With DD-r2SCAN, we obtain for cobalt replacing silicon in 3C-CSi (space group F-43m) (spin state with total moment 0 μB for defect charge +1 and 1 μB for defect charge 0) a (+/0) thermodynamic transition level above the valence band edge of 1.09 eV and a (+/0) thermodynamic transition level below the conduction band edge of 1.51 eV. With HSE06, we obtain for interstitial ruthenium in rhombohedral perovskite AlLaO3 (remark: a lower state may be missing; less sure for a partly filled d or f shell; r2SCAN misplaces the host's 4f levels; the host's gap may be too narrow; this method missed its lab check) a (+/0) thermodynamic transition level above the valence band edge of 2.95 eV and a (+/0) thermodynamic transition level below the conduction band edge of 2.52 eV. Calculations on selenium replacing fluorine in α-AlF3 (space group R-3c) with G₀W₀@r2SCAN + r2SCAN relaxation energies (remark: an unsure finite-size correction; the carriers may be the host's own; a charge may not be stable; the host's gap may be too narrow; not converged with the cell's size; not checked against measurements) yield a (5+/4+) thermodynamic transition level above the valence band edge of 2.03 eV and a (4+/3+) thermodynamic transition level above the valence band edge of 2.74 eV. With DD-RSH-CAM, we obtain for interstitial argon in ordered Hf0.5Zr0.5O2 (space group P-1) (ordered phase of the alloy) (remark: the carriers may be the host's own; a lower state may be missing; this method missed its lab check) a (2+/0) thermodynamic transition level above the valence band edge of 2.41 eV and a (2+/0) thermodynamic transition level below the conduction band edge of 4.12 eV. With HSE06, we obtain for cadmium replacing yttrium in Al3N4Y (space group Cm) (ordered phase of the alloy) (remark: the host's gap may be too narrow; not checked against measurements) a (0/−) thermodynamic transition level above the valence band edge of 0.98 eV and a (0/−) thermodynamic transition level below the conduction band edge of 2.75 eV. Calculations on tin replacing hafnium adjacent to lanthanum replacing hafnium in monoclinic HfO2 (charge-state-specific ground-state geometry) with HSE06 (remark: the pair may not be bound; its two charges lie on unlike sites or axes; not checked against measurements) yield a (−/3−) thermodynamic transition level above the valence band edge of 4.71 eV, a rate of change with pressure of ET − EV for the (-1/-3) level of 53 meV/GPa and a pressure derivative of the (-1/-3) level depth below the conduction-band minimum of -53 meV/GPa. With r2SCAN with HSE06 band edges, we obtain for nitrogen replacing oxygen in rhombohedral FOY (space group R-3m) (remark: the host's gap may be too narrow; this method missed its lab check) a (0/−) thermodynamic transition level above the valence band edge of 2.50 eV and a (0/−) thermodynamic transition level below the conduction band edge of 4.13 eV. With HISS, we obtain for a carbon substitutional adjacent to a bismuth substitutional in Si-I (spin state with total moment 0 μB for defect charge +1 and 1 μB for defect charge 0) (remark: this method missed its lab check) a (+/0) thermodynamic transition level above the valence band edge of 0.98 eV and a (+/0) thermodynamic transition level below the conduction band edge of 0.44 eV. Calculations on fluorine replacing oxygen in alpha-Al2O3 (spin state with total moment 0 μB for defect charge +1 and 1 μB for defect charge 0) with DD-r2SCAN (remark: one charge is never the lowest (negative U)) yield a (+/0) thermodynamic transition level above the valence band edge of 9.21 eV and a (+/0) thermodynamic transition level below the conduction band edge of 0.94 eV. With HSE06, we obtain for zinc replacing gallium adjacent to beryllium replacing gallium in hexagonal GaN (spin state with total moment 0 μB for defect charge 0 and 1 μB for defect charge -1) (remark: one charge is never the lowest (negative U)) a (0/−) thermodynamic transition level above the valence band edge of 0.41 eV and a (0/−) thermodynamic transition level below the conduction band edge of 2.80 eV. Calculations on nickel replacing boron in Al7BN8 (space group Cm) (ordered phase of the alloy) with r2SCAN with HSE06 band edges (remark: less sure for a partly filled d or f shell; the host's gap may be too narrow; this method missed its lab check) yield a (+/0) thermodynamic transition level above the valence band edge of 0.56 eV, a (+/0) thermodynamic transition level below the conduction band edge of 4.53 eV, a (0/−) thermodynamic transition level above the valence band edge of 2.11 eV, a (0/−) thermodynamic transition level below the conduction band edge of 2.97 eV, a (−/2−) thermodynamic transition level above the valence band edge of 4.21 eV and a (−/2−) thermodynamic transition level below the conduction band edge of 0.87 eV. Calculations on an oxygen vacancy adjacent to fluorine replacing oxygen in α-quartz O2Si (space group P3221) (total magnetic moment 1 μB for q = 0 and 0 μB for q = -1, metastable configuration at q = -1) with r²SCAN (remark: this method missed its lab check) yield a (0/−) thermodynamic transition level above the valence band edge of 5.37 eV and a (0/−) thermodynamic transition level below the conduction band edge of 1.23 eV.